PBEsol gives zinc silicon nitride (11-20) in P3m1 (7.6 Å slab) an E_vac − E_VBM of 5.2 eV.